Crystal	Case	Theory	Remark	Result
Ru segregated at the Σ7 (321)[-111] symmetric tilt grain boundary in fcc Ir	0.83 nm² per solute atom	GGA-PBEsol	only its sign in r2SCAN was checked against measurements	change in Griffith work of interfacial separation per solute atom (Rice-Wang, negative if embrittling), solute at the energetically preferred site on either fracture surface -0.04 eV
Pt at the Σ19 (116)[1-10] symmetric tilt grain boundary in bcc Mo	0.61 nm² per solute atom	GGA-PBEsol	only its sign in r2SCAN was checked against measurements	ΔW_sep per solute atom (Rice-Wang), as-cleaved solute site, negative for embrittlement -0.17 eV